the hexagonal WCo5 (10-10) surface (No. 189) (15.1 Å thick film) was studied in HSE06 (remark: doubtful: the cells may be in different spin or electronic states, so their differences needn't come from the stated change), where its DOS within ~0.2 eV of EF equals 0.353 states/eV per atom, its degree of spin polarisation around EF equals 19.22 % and its largest atomic spin magnetic moment equals 2.009 μB. the tetragonal Nb4GaGe (101) surface (No. 124) (8.0 Å thick film) was studied in vdW-DF2, where its DOS within ~0.2 eV of EF equals 0.897 states/eV per atom. Within HSE12s, a (110) film of TiRu2Ni3Al4 (about 8 Å thick, with Si for the outermost Al) is found to have a DOS within ~0.2 eV of EF of 0.414 states/eV per atom. A sheet of MnSnSe4 (C2/m) (1 layer) was studied in LDA, where its DOS within ~0.2 eV of EF equals 0.290 states/eV per atom, its degree of spin polarisation around EF equals -28.18 % and its largest atomic spin magnetic moment equals 2.747 μB. the rhombohedral Mg4Ag3Ge (11-20) surface (No. 166) (7.0 Å thick film) was studied in r²SCAN (remark: doubtful), where its DOS within ~0.2 eV of EF equals 0.253 states/eV per atom. rhombohedral La5NS4 (No. 166) was studied in HISS, where its DOS within ~0.2 eV of EF equals 0.367 states/eV per atom. the tetragonal VHfTaC3 (110) surface (No. 107) (8.8 Å thick film) was studied in HSE06, where its DOS within ~0.2 eV of EF equals 0.284 states/eV per atom. Within vdW-DF3-opt2, the (001) surface of AuAgSn2 (P21/m) (21.1 Å film) (remark: doubtful) is found to have a DOS within ~0.2 eV of EF of 0.394 states/eV per atom. the tetragonal YbCuAs2 (100) surface (No. 129) (7.8 Å thick film) was studied in r2SCAN+SOC, where its DOS within ~0.2 eV of EF equals 2.696 states/eV per atom. Within r²SCAN, the orthorhombic Ba3Al2Sn2 (100) surface (No. 71) (4.6 Å thick film) is found to have a DOS within ~0.2 eV of EF of 1.226 states/eV per atom. Within HISS, a (001) film of TiTaSn (about 7 Å thick, with Pb for the outermost Sn) is found to have a DOS within ~0.2 eV of EF of 0.501 states/eV per atom. L12 Pu3Ga was studied in r²SCAN (remark: not the ground state), where its DOS within ~0.2 eV of EF equals 0.909 states/eV per atom, its Fermi velocity averaged over the Fermi surface equals 2.256 10⁵ m/s, its degree of spin polarisation around EF equals 47.30 % and its largest atomic spin magnetic moment equals 5.548 μB. Within r²SCAN, the (100) surface of MoNiSi (Pnma) (6.0 Å film) is found to have a DOS within ~0.2 eV of EF of 0.530 states/eV per atom. A (100) slab of orthorhombic trititanium aluminide (Ti3Al) (No. 59) (9.2 Å thick film) was studied in r²SCAN, where its DOS within ~0.2 eV of EF equals 1.152 states/eV per atom. the rhombohedral Ca4RhAg3 (10-10) surface (No. 166) (7.3 Å thick film) was studied in LDA (remark: doubtful), where its DOS within ~0.2 eV of EF equals 0.373 states/eV per atom. Within r2SCAN+D3(BJ)-ATM, the (110) surface of ScNbRuRh (F-43m) (6.7 Å film) is found to have a DOS within ~0.2 eV of EF of 0.662 states/eV per atom. Within r²SCAN, tetragonal Ta3MnRu2 (No. 123) is found to have a DOS within ~0.2 eV of EF of 0.797 states/eV per atom. Within PBEsol, rhombohedral Zr2Mo2C3 (No. 160) is found to have a DOS within ~0.2 eV of EF of 0.588 states/eV per atom, a Hill-averaged shear modulus GH of 40.08 GPa, an isotropic Young's modulus in the Voigt–Reuss–Hill (VRH) scheme of 113.6 GPa, a C11 of 371.1 GPa, a C12 of 118.2 GPa and a C13 of 177.0 GPa. The (101) surface of Pd3Al (I4/mcm) (4.4 Å film) was studied in PBEsol, where its DOS within ~0.2 eV of EF equals 0.716 states/eV per atom. Within LDA, a (100) surface slab of cobalt digermanide (CoGe2) (slab thickness of about 7 Å) is found to have a DOS within ~0.2 eV of EF of 0.570 states/eV per atom. Within HISS, the tetragonal CaIn2Ga2 (100) surface (No. 139) (6.8 Å thick film) is found to have a DOS within ~0.2 eV of EF of 0.443 states/eV per atom. the tetragonal In4GeS3 (100) surface (No. 139) (11.2 Å thick film) was studied in r²SCAN, where its DOS within ~0.2 eV of EF equals 0.216 states/eV per atom. hexagonal MgAu2Ga (No. 194) was studied in vdW-DF-cx, where its DOS within ~0.2 eV of EF equals 0.216 states/eV per atom. the orthorhombic Fe2GeO5 (010) surface (No. 63) (9.8 Å thick film) was studied in r2SCAN+rVV10, where its DOS within ~0.2 eV of EF equals 0.113 states/eV per atom, its degree of spin polarisation around EF equals -12.97 % and its largest atomic spin magnetic moment equals 3.941 μB. tetragonal LaPd2GaGe (No. 129) was studied in r²SCAN, where its DOS within ~0.2 eV of EF equals 0.610 states/eV per atom. Within r²SCAN, a (100) surface slab of MoCo2Pt (thickness ≈ 7 Å, Rh substituted for the outermost Co) is found to have a DOS within ~0.2 eV of EF of 0.869 states/eV per atom, a degree of spin polarisation around EF of -21.54 % and a largest atomic spin magnetic moment of 1.781 μB. trigonal MgCuS2 (No. 156) was studied in LDA, where its DOS within ~0.2 eV of EF equals 0.638 states/eV per atom and its Fermi velocity averaged over the Fermi surface equals 2.937 10⁵ m/s. The (001) surface of ZrTiN2 (I41/amd) (10.9 Å film) was studied in SCAN+rVV10, where its DOS within ~0.2 eV of EF equals 0.409 states/eV per atom. Within r²SCAN, the tetragonal ZrRu2Si2 (100) surface (No. 139) (6.1 Å thick film) is found to have a DOS within ~0.2 eV of EF of 0.609 states/eV per atom. Within LDA, tetragonal MgTaPt2 (No. 123) is found to have a DOS within ~0.2 eV of EF of 0.377 states/eV per atom and a Fermi velocity averaged over the Fermi surface of 6.301 10⁵ m/s. A 2D sheet of trigonal tin sesquiselenide (Sn2Se3) (No. 164) (number of layers: 2) was studied in LDA, where its DOS within ~0.2 eV of EF equals 0.415 states/eV per atom. Within vdW-DF3-opt2, the orthorhombic TiNb5Mo6 (001) surface (No. 71) (6.8 Å thick film) is found to have a DOS within ~0.2 eV of EF of 1.220 states/eV per atom.